## alpha-magnesium sulfate
G0W0 with the Bethe-Salpeter equation (from r2SCAN) results
remark: estimated for the indirect exciton, with the direct one at 8.85 eV
calculated E$_{g}$^opt (G0W0+BSE): 8.75 eV

## BeB2O4 [Pna21]
G0W0 with the Bethe-Salpeter equation (from r2SCAN) results
calculated E$_{g}$^opt (G0W0+BSE): 10.58 eV
lowest direct exciton energy (G0W0+BSE): 10.67 eV
calculated E$_{b}$ of the optical-gap exciton: 1.01 eV

## Ba$_{3}$SrY$_{2}$Sb$_{2}$O$_{12}$ [R3]
G0W0 with the Bethe-Salpeter equation (from r2SCAN) results
calculated E$_{g}$^opt (G0W0+BSE): 5.85 eV
calculated E$_{b}$ of the optical-gap exciton: 0.60 eV

## SrCaSi$_{2}$F$_{12}$ [P2]
G0W0 with the Bethe-Salpeter equation (from r2SCAN) results
calculated E$_{g}$^opt (G0W0+BSE): 11.43 eV
lowest direct exciton energy (G0W0+BSE): 11.43 eV
calculated E$_{b}$ of the optical-gap exciton: 1.28 eV

## Mg$_{2}$BeSi$_{3}$N$_{6}$ [Cc]
G0W0 with the Bethe-Salpeter equation (from r2SCAN) results
calculated E$_{g}$^opt (G0W0+BSE): 6.38 eV
lowest direct exciton energy (G0W0+BSE): 6.38 eV
calculated E$_{b}$ of the optical-gap exciton: 0.32 eV

## CdGaAlS$_{4}$ [I$\bar{4}$]
G0W0 with the Wannier-Mott model (from r2SCAN) results
remark: with the binding by the Wannier-Mott model
calculated E$_{g}$^opt (G0W0+BSE): 3.96 eV
lowest direct exciton energy (G0W0+BSE): 3.98 eV

## silica (SiO$_{2}$) [I$\bar{4}$2d]
G0W0 with the Bethe-Salpeter equation (from r2SCAN) results
calculated E$_{g}$^opt (G0W0+BSE): 8.49 eV
lowest direct exciton energy (G0W0+BSE): 8.49 eV
calculated E$_{b}$ of the optical-gap exciton: 1.33 eV
expt.: SiO2 (phase not stated): band gap = 9.0 eV (300 K)

## bobierrite (Mg$_{3}$(PO$_{4}$)$_{2}$·8H$_{2}$O)
G0W0 with the Bethe-Salpeter equation (from r2SCAN) results
calculated E$_{g}$^opt (G0W0+BSE): 7.86 eV
lowest direct exciton energy (G0W0+BSE): 7.86 eV
calculated E$_{b}$ of the optical-gap exciton: 0.94 eV

## C$_{28}$H$_{2}$O$_{10}$N$_{28}$S$_{4}$ [P$\bar{1}$]
G0W0 with the Bethe-Salpeter equation (from r2SCAN) results
calculated E$_{g}$^opt (G0W0+BSE): 3.59 eV
lowest direct exciton energy (G0W0+BSE): 3.60 eV
calculated E$_{b}$ of the optical-gap exciton: 1.11 eV
S$_{1}$ exciton binding energy on the G₀W₀ band structure: 1.11 eV

## RbSrNbO$_{4}$ [P2$_{1}$2$_{1}$2$_{1}$]
G0W0 with the Bethe-Salpeter equation (from r2SCAN) results
calculated E$_{g}$^opt (G0W0+BSE): 5.60 eV
lowest direct exciton energy (G0W0+BSE): 5.60 eV
calculated E$_{b}$ of the optical-gap exciton: 1.19 eV

## Mg$_{2}$ScNbO$_{6}$ [R3]
G0W0 with the Bethe-Salpeter equation (from r2SCAN) results
calculated E$_{g}$^opt (G0W0+BSE): 4.98 eV
lowest direct exciton energy (G0W0+BSE): 5.03 eV
calculated E$_{b}$ of the optical-gap exciton: 1.35 eV

## magnesium hexafluorosilicate (MgSiF$_{6}$) [Pn$\bar{3}$]
G0W0 with the Bethe-Salpeter equation (from r2SCAN) results
calculated E$_{g}$^opt (G0W0+BSE): 11.83 eV
lowest direct exciton energy (G0W0+BSE): 11.83 eV
calculated E$_{b}$ of the optical-gap exciton: 1.80 eV